1. monoclinic HfO2(010) between TiN(001) electrodes with 3.7 more O per nm², O atom (bonded to 2 Hf at 2.08 to 2.14 Å and 1 Ti at 2.08 Å; 2.5 Å from the defect's centre; 2.0 Å into the monoclinic HfO2(010) from the electrode's outer plane) at an O vacancy (2.0 Å into the monoclinic HfO2(010) from the electrode's outer plane) in a stack: LAK ΔSCF on r2SCAN geometries (remark: atoms' shifts narrowly missed their lab check; one small model of the interface; a lower structure may be missing; the shift's zero is unsure by a few tenths of an eV) O 1s CLS vs. the average BE 3–5.5 Å from the metal in defect-free m-HfO2(010) -0.44 eV
2. amorphous Al2O3 on amorphous InGaZnO4, O atom (bonded to 1 Al at 1.80 Å, 1 Ga at 1.83 Å and 1 In at 2.14 Å; 2.6 Å from the defect's centre; 0.4 Å into the amorphous Al2O3 from the interface) at an O vacancy with added F (charge +1; 2.3 Å into the amorphous Al2O3 from the interface) in a stack: PBEsol ΔSCF on HSE06 geometries (remark: atoms' shifts narrowly missed their lab check; one small model of the interface; the band offset between the layers probably has the wrong sign) ΔEB(O 1s) referenced to the average line position inside the a-InGaZnO4 layer without the defect 0.73 eV, ΔE_init(O 1s) relative to the mean binding energy inside defect-free a-InGaZnO4 -0.01 eV, final-state contribution to the O 1s core-level shift relative to the mean line inside defect-free amorphous InGaZnO4 0.74 eV
3. InGaZnO4 (P2/m), In on Zn's site, Ga and Zn ordered in rows, charge +1, atom: O with 4 In at 2.06 to 2.19 Å, 2.1 Å from the defect: HSE06 ΔSCF on r2SCAN geometries (remark: such values missed their lab check) oxygen 1s core-electron binding energy minus its value at the same site in the defect-free lattice 0.71 eV, O 1s XPS chemical shift vs. the mean of all oxygen sites in the defect-free crystal 0.47 eV
4. amorphous In2O3 capped with amorphous HfO2, O atom (bonded to 3 In at 2.06 to 2.13 Å; 3.1 Å from the defect's centre; 2.8 Å into the amorphous In2O3 from the interface) at an O vacancy with added NH (charge 0; 1.0 Å into the amorphous In2O3 from the interface) in a stack: PBEsol ΔSCF on HSE06 geometries (remark: atoms' shifts narrowly missed their lab check; one small model of the interface) ΔEB(O 1s) referenced to the average line position inside the a-In2O3 layer without the defect 0.06 eV, ΔE_init(O 1s) relative to the mean binding energy inside defect-free a-In2O3 0.00 eV, final-state contribution to the O 1s core-level shift relative to the mean line inside defect-free amorphous In2O3 0.06 eV
5. cubic yttrium sesquioxide (Ia-3, #206), defect pair of nitrogen at the oxygen position and a hydrogen interstitial defect, charge 0, atom: O with 4 Y at 2.23 to 2.37 Å, 2.9 Å from the defect: r2SCAN ΔSCF (remark: such values missed their lab check) O 1s binding energy shift with respect to the pristine bulk -0.09 eV, initial-state term of ΔEB(O 1s) (defective minus perfect crystal) -0.05 eV, screening contribution to the O 1s binding-energy shift with respect to the pristine crystal -0.04 eV
6. indium zinc oxide (amorphous, 1 In per 5 Zn), O atom (neighbours Zn at 1.92 Å (which has 4 O), Zn at 1.98 Å (4 O), Zn at 2.01 Å (4 O), In at 2.25 Å (5 O)), defect-free, quenched sample 1: r2SCAN ΔSCF (remark: not checked against measurements; a learned potential made the glass) O 1s BE shift vs. mean O BE of the defect-free film 0.01 eV
7. a-InGaZnO (In:Ga:Zn = 2:1:3), O atom (of a hydroxyl; neighbours Zn at 2.01 Å (which has 4 O), Zn at 2.12 Å (4 O), In at 2.34 Å (5 O); H at 0.972 Å; 0.97 Å from the defect) at interstitial H (charge -1; as a hydroxyl; nearest metals Zn at 2.4 Å, Zn at 2.6 Å, In at 2.7 Å, In at 2.7 Å and Zn at 2.8 Å): LAK ΔSCF on r2SCAN geometries (remark: a learned potential made the glass; it may ionize in a larger cell; metals trap two of the electrons, and in HSE06 such forms are almost never as stable as charge +1; includes a lasting rearrangement of the glass; without the cell's charged background, about 0.2 eV higher per unit of positive charge) O 1s BE shift vs. mean O BE of the defect-free film 1.48 eV
8. a-InGaZnO (In:Ga:Zn = 4:2:3), random atom, defect-free: HSE06 ΔSCF on r2SCAN geometries (remark: not checked against measurements; a learned potential made the glass) mean O 1s binding-energy shift of the 4 sites coordinated by 2 In and 1 Zn, referenced to the mean for O in the defect-free film -0.19 eV, mean O 1s binding-energy shift of the 3 sites coordinated by 2 In and 2 Zn, referenced to the mean for O in the defect-free film -0.41 eV, mean O 1s binding-energy shift of the 5 sites coordinated by 3 In and 1 Zn, referenced to the mean for O in the defect-free film -0.16 eV, mean O 1s binding-energy shift of the 7 sites coordinated by 1 In and 2 Ga, referenced to the mean for O in the defect-free film 0.09 eV, O 1s ⟨ΔEb⟩ over the 9 sites with bonds to 1 In, 1 Ga and 1 Zn (zero at the mean O binding energy of the film without defects) -0.01 eV, ΔEB(Zn 2p) relative to the Zn average in the defect-free film (mean of 12 sites) 0.13 eV
9. (101) face of alpha-cristobalite SiO2 carrying 4.9 hydroxyls per square nanometre as single silanols, O atom (in C3H9O3Si; bonded to C and O; accepting an H bond from O) of the adsorbed product of the step O-SiMe3* + O3 → O-SiMe2(CH2-OOOH)* (earlier: SiMe3(NMe2) binds at O-H and loses NMe2 as HNMe2), coverage 0.61 per nm²: HSE06 ΔSCF on r2SCAN+rVV10 geometries (remark: not checked against measurements; the product may have lower forms) O 1s CLS vs. O-bonded O in gas-phase O3 -2.09 eV
10. Si0.5Ge0.5(100)-(2×1), with one H on each dimer atom, O atom (bonded to 2 Si of the surface) of reacted O3 (split into O (on Si) and O2 (on Ge and Si)), coverage 0.82 per nm²: r2SCAN ΔSCF on r2SCAN+rVV10 geometries (remark: not checked against measurements; one random arrangement of the alloy; other products may be lower) O 1s CLS vs. O-bonded O in gas-phase O3 -5.77 eV, initial-state O 1s CLS vs O bonded to O in O3(g) -2.87 eV, final-state contribution ΔE_final to the O 1s BE shift from O bonded to a neighboring O in gaseous O3 -2.90 eV
11. amorphous InGa3Zn2O8 capped with amorphous Al2O3, O atom (bonded to 3 Al at 1.75 to 1.96 Å; 2.3 Å from the defect's centre; 5.4 Å into the amorphous Al2O3 from the interface) at an O vacancy (charge +2; 5.2 Å into the amorphous Al2O3 from the interface) in a stack: HSE06 ΔSCF (remark: atoms' shifts narrowly missed their lab check; one small model of the interface; includes this model's interface dipole) ΔEB(O 1s) referenced to the average line position inside the a-InGa3Zn2O8 layer without the defect 1.05 eV
12. amorphous In-Ga-Zn oxide (In:Ga:Zn = 10:1:1), O atom (neighbours In at 2.12 Å (which has 5 O), In at 2.14 Å (5 O), In at 2.20 Å (5 O), Zn at 2.32 Å (5 O)), defect-free, quenched sample 1: LAK ΔSCF on r2SCAN geometries (remark: not checked against measurements; a learned potential made the glass) O 1s BE shift vs. mean O BE of the defect-free film 0.23 eV
13. amorphous In-Ga oxide (In:Ga = 1:2), O atom (of a hydroxyl; neighbours In at 2.17 Å (which has 5 O), In at 2.23 Å (6 O); H at 0.991 Å; 0.99 Å from the defect) at interstitial H (charge -1; as a hydroxyl; nearest metals In at 2.6 Å, In at 2.8 Å, Ga at 2.9 Å, Ga at 3.0 Å and Ga at 3.4 Å): HSE06 ΔSCF on r2SCAN geometries (remark: a learned potential made the glass; metals trap two of the electrons, and in HSE06 such forms are almost never as stable as charge +1; without the cell's charged background, about 0.2 eV higher per unit of positive charge) O 1s BE shift vs. mean O BE of the defect-free film 0.19 eV
14. amorphous InGaZn4O7 capped with amorphous Al2O3, O atom (bonded to 1 Si at 1.65 Å and 2 Zn at 2.05 to 2.09 Å; bonded to the added Si; 1.5 Å into the amorphous InGaZn4O7 from the interface) at Si on Zn's site with added H (charge +3; 2.3 Å into the amorphous InGaZn4O7 from the interface) in a stack: PBEsol ΔSCF on HSE06 geometries (remark: atoms' shifts narrowly missed their lab check; one small model of the interface; includes a wider rearrangement of the stack) ΔEB(O 1s) referenced to the average line position inside the a-InGaZn4O7 layer without the defect 1.42 eV, ΔE_init(O 1s) relative to the mean binding energy inside defect-free a-InGaZn4O7 0.88 eV, final-state contribution to the O 1s core-level shift relative to the mean line inside defect-free amorphous InGaZn4O7 0.54 eV
15. a-InGaZnO (In:Ga:Zn = 2:1:1), O atom (of a hydroxyl; neighbours Zn at 1.92 Å (which has 4 O), In at 2.28 Å (6 O), In at 2.33 Å (5 O); H at 0.991 Å; 0.99 Å from the defect) at interstitial H (charge -1; as a hydroxyl; nearest metals Zn at 2.4 Å, Zn at 2.5 Å, In at 2.6 Å, In at 2.8 Å and In at 3.0 Å): HSE06 ΔSCF on r2SCAN geometries (remark: a learned potential made the glass; metals trap two of the electrons, and in HSE06 such forms are almost never as stable as charge +1; without the cell's charged background, about 0.2 eV higher per unit of positive charge) O 1s BE shift vs. mean O BE of the defect-free film 1.10 eV
16. SiO2/4H-SiC (polar faces, model 4), O atom (bonded to 2 Si at 1.63 to 1.65 Å with an angle of 131°; 3.0 Å from the defect's centre; 0.9 Å into the amorphous SiO2 from the interface at the Si face (0001) of 4H-SiC) at a regular C-C bond with added H (charge -1; 0.5 Å into the 4H-SiC from the interface at the Si face (0001) of 4H-SiC) in a stack: PBEsol ΔSCF on HSE06 geometries (remark: atoms' shifts narrowly missed their lab check; one small model of the interface; the named bond stays whole, and another breaks) O 1s core-level shift (CLS) referenced to the same atom in the defect-free cell -0.38 eV, initial-state contribution to the O 1s core-level shift relative to the same atom without the defect -0.40 eV, final-state (screening) contribution to the O 1s binding energy shift relative to the same atom in the defect-free structure 0.02 eV
17. amorphous In3GaZn2O8 capped with amorphous HfO2, O atom (bonded to 1 Zn at 1.94 Å, 1 Hf at 2.09 Å and 1 In at 2.22 Å; 1.5 Å into the amorphous In3GaZn2O8 from the interface) in a stack: r2SCAN ΔSCF on HSE06 geometries (remark: atoms' shifts narrowly missed their lab check; one small model of the interface) ΔEB(O 1s) referenced to the average line position inside the a-In3GaZn2O8 layer -0.55 eV
18. amorphous HfO2 on amorphous SiO2, O atom (bonded to 3 Hf at 2.00 to 2.08 Å; 2.4 Å from the defect's centre; 5.1 Å into the amorphous HfO2 from the interface) at an O vacancy (charge 0; 5.5 Å into the amorphous HfO2 from the interface) in a stack: r2SCAN ΔSCF on HSE06 geometries (remark: atoms' shifts narrowly missed their lab check; one small model of the interface) ΔEB(O 1s) referenced to the average line position inside the a-HfO2 layer without the defect -0.02 eV
19. monoclinic hafnium(IV) oxide (P2_1/c, #14), defect pair of silicon at the hafnium position and tin at the hafnium position, charge 0, atom: O with 1 Si at 1.67 Å, 1 Sn at 2.07 Å and 1 Hf at 2.11 Å, 1.7 Å from the defect: HSE06 ΔSCF on r2SCAN geometries (remark: such values missed their lab check) oxygen 1s core-electron binding energy minus its value at the same site in the defect-free lattice 1.25 eV, O 1s XPS chemical shift vs. the mean of all oxygen sites in the defect-free crystal 0.99 eV
20. La-doped HfO2/SiO2 gate stack on Si(001), O atom (bonded to 2 Si at 1.64 to 1.66 Å with an angle of 145°; 1.7 Å from the defect's centre; 0.1 Å into the Si from the Si/SiO2 interface at the channel's upper face) at a Si dangling bond (backed by two Si and one O) (charge 0; spin moment 1 μB; 0.5 Å into the Si from the Si/SiO2 interface at the channel's upper face) in a stack: r2SCAN ΔSCF on HSE06 geometries (remark: atoms' shifts narrowly missed their lab check; one small model of the interface; the mean of any spin-split line) O 1s core-level shift (CLS) referenced to the same atom in the defect-free cell -0.10 eV
21. glassy Ga2O3, O atom (of a hydroxyl; neighbours Ga at 1.97 Å (which has 5 O), Ga at 2.14 Å (5 O), Ga at 2.16 Å (4 O); H at 1.001 Å; 1.0 Å from the defect) at interstitial H (charge -1; as a hydroxyl; nearest metals Ga at 2.6 Å, Ga at 2.6 Å, Ga at 2.8 Å, Ga at 2.8 Å and Ga at 2.9 Å): HSE06 ΔSCF on r2SCAN geometries (remark: a learned potential made the glass; metals trap two of the electrons, and in HSE06 such forms are almost never as stable as charge +1; without the cell's charged background, about 0.2 eV higher per unit of positive charge) O 1s BE shift vs. mean O BE of the defect-free film 0.36 eV
22. gallium zinc oxide (amorphous, 5 Ga per 1 Zn), O atom (neighbours Ga at 1.93 Å (which has 5 O), Ga at 1.93 Å (4 O), Ga at 2.00 Å (5 O); 2.69 Å from the defect) at an O vacancy holding one H (charge +1; as H on metal; the missing O was bonded to 3 Ga; nearest metals Ga at 1.8 Å, Ga at 2.2 Å, Ga at 2.4 Å, Ga at 3.3 Å and Ga at 3.5 Å): r2SCAN ΔSCF (remark: not checked against measurements; a learned potential made the glass; without the cell's charged background, about 0.2 eV higher per unit of positive charge) O 1s BE shift vs. mean O BE of the defect-free film 0.25 eV
23. Ir(111) with a quarter monolayer of O adsorbed at fcc hollows in a (2×2) pattern, O atom (in C10H10Co2O4; bonded to C; O-C 1.18 Å; one of 2 alike) of reacted dicobalt hexacarbonyl tert-butylacetylene (split into C10H10Co2O4 (on Ir), CO (on Ir and O) and CO2 (with O from the slab, with no bond to the surface)), coverage 0.98 per nm²: PBEsol ΔSCF on r2SCAN+rVV10 geometries (remark: not checked against measurements; other products may be lower) core-level O 1s binding-energy shift (relative to O bonded to C in gaseous CCTBA, after adding the adsorbate-free surface's work function) -3.18 eV
24. orthorhombic Hf0.5Zr0.5O2(100)/amorphous SiO2 stack, O atom (bonded to 1 Si at 1.67 Å, 1 Hf at 2.14 Å and 1 Zr at 2.19 Å; 2.1 Å from the defect's centre; 0.5 Å into the orthorhombic Hf0.5Zr0.5O2 from the interface) at an O vacancy (charge +2; 0.3 Å into the orthorhombic Hf0.5Zr0.5O2 from the interface) in a stack: HSE06 ΔSCF (remark: atoms' shifts narrowly missed their lab check; one small model of the interface; the alloy is an ordered stand-in; includes a wider rearrangement of the stack; atoms move off their sites; the defect has rebonded away from its first site) O 1s core-level shift (CLS) referenced to the same atom in the defect-free cell 1.84 eV
25. a-InGaZnO (In:Ga:Zn = 1:4:1), O atom (of a hydroxyl; neighbours Ga at 1.85 Å (which has 4 O), In at 2.11 Å (5 O); H at 1.020 Å; 1.02 Å from the defect) at interstitial H (charge +1; as a hydroxyl; nearest metals In at 2.4 Å, Ga at 2.5 Å, Ga at 2.6 Å, Ga at 2.8 Å and Ga at 3.0 Å): LAK ΔSCF on r2SCAN geometries (remark: a learned potential made the glass; without the cell's charged background, about 0.2 eV higher per unit of positive charge) O 1s BE shift vs. mean O BE of the defect-free film 1.27 eV
26. a-InGaZnO (In:Ga:Zn = 2:3:1), O atom (neighbours Ga at 1.85 Å (which has 4 O), In at 2.09 Å (5 O), In at 2.17 Å (5 O); 2.74 Å from the defect) at an O vacancy holding one H (charge -1; as H on metal; the missing O was bonded to 2 In, 1 Ga and 1 Zn; nearest metals In at 1.5 Å, In at 1.8 Å, In at 2.6 Å, In at 2.8 Å and Ga at 3.4 Å): r2SCAN ΔSCF (remark: not checked against measurements; a learned potential made the glass; metals trap two of the electrons, and in HSE06 such forms are almost never as stable as charge +1; without the cell's charged background, about 0.2 eV higher per unit of positive charge) O 1s BE shift vs. mean O BE of the defect-free film 0.32 eV
27. a-InGaZnO (In:Ga:Zn = 4:1:1), hydroxyl's O at interstitial H (charge -1; with two electrons trapped on metals): HSE06 ΔSCF on r2SCAN geometries (remark: a learned potential made the glass; without the cell's charged background, about 0.2 eV higher per unit of positive charge; some sites may ionize in a larger cell; some sites aren't minima in HSE06; some sites include a lasting rearrangement of the glass; most sites are probably less stable than at charge +1) ΔEB(O 1s) relative to the O average in the defect-free film (mean of 16 sites) 1.07 eV, minimum ΔEB(O 1s) over 16 sites, referenced to the mean for O in the defect-free film 0.40 eV, highest of 16 site-resolved oxygen 1s binding-energy shifts, with the oxygen mean in the defect-free film taken as zero 2.01 eV, ΔEB(O 1s) relative to the O average in the defect-free film (mean of the 3 sites coordinated to 2 In) 1.13 eV, mean O 1s binding-energy shift of the 3 sites coordinated by 2 In and 1 Zn, referenced to the mean for O in the defect-free film 0.61 eV, ΔEB(O 1s) relative to the O average in the defect-free film (mean of the 4 sites coordinated to 3 In) 1.25 eV
28. amorphous In-Ga-Zn oxide (In:Ga:Zn = 1:1:4), O atom (neighbours Zn at 1.91 Å (which has 4 O), Zn at 1.99 Å (4 O), Zn at 2.06 Å (4 O), In at 2.17 Å (6 O)), defect-free, quenched sample 2: LAK ΔSCF on r2SCAN geometries (remark: not checked against measurements; a learned potential made the glass) O 1s BE shift vs. mean O BE of the defect-free film 0.26 eV
29. bare Cu(111), O atom (bonded to N, and to Cu of the surface; one of 2 alike) of intact adsorbed NO2, coverage 1.14 per nm²: RPBE ΔSCF on r2SCAN+rVV10 geometries (remark: not checked against measurements) ΔBE(O 1s) vs. O bonded to 2 H in gas-phase H2O, after adding the work function Φ of the adsorbate-free surface -3.74 eV
30. monoclinic ZrO2 (P21/c), vacancy of O next to interstitial H, charge +1, on the O site with 3 Zr at 2.05 to 2.16 Å, atom: O with 4 Zr at 2.14 to 2.33 Å, 2.4 Å from the defect: r2SCAN ΔSCF (remark: such values missed their lab check; the H fills the vacancy) oxygen 1s core-electron binding energy minus its value at the same site in the defect-free lattice 0.40 eV, O 1s XPS chemical shift vs. the mean of all oxygen sites in the defect-free crystal 0.62 eV, initial-state component of the oxygen 1s XPS chemical shift, referenced to the same crystallographic site in the defect-free host 0.44 eV, final-state contribution to the O 1s core-level shift relative to the same site in the perfect crystal -0.04 eV
31. amorphous SiO2 capped with amorphous Al2O3, O atom (bonded to 1 Si at 1.59 Å and 1 Al at 1.71 Å with an angle of 119°; 2.7 Å from the defect's centre; 0.4 Å into the amorphous SiO2 from the interface) at an O vacancy (charge +2; 1.2 Å into the amorphous Al2O3 from the interface) in a stack: PBEsol ΔSCF on HSE06 geometries (remark: atoms' shifts narrowly missed their lab check; one small model of the interface; includes a wider rearrangement of the stack; includes this model's interface dipole) ΔEB(O 1s) referenced to the average line position inside the a-Al2O3 layer without the defect 0.67 eV, ΔE_init(O 1s) relative to the mean binding energy inside defect-free a-Al2O3 0.31 eV, final-state contribution to the O 1s core-level shift relative to the mean line inside defect-free amorphous Al2O3 0.36 eV
32. Si-face 4H-SiC(0001) with 1 ML of H in on-top sites, O atom (in HO2; bonded to H and O) of reacted O3 (split into OH (with H from the slab, on Si) and HO2 (with H from the slab, on Si)), coverage 1.02 per nm²: HSE06 ΔSCF on r2SCAN+rVV10 geometries (remark: not checked against measurements; other products may be lower; less sure, as electrons probably drifted into a level that the hole pulls down) O 1s CLS vs. O-bonded O in gas-phase O3 -2.94 eV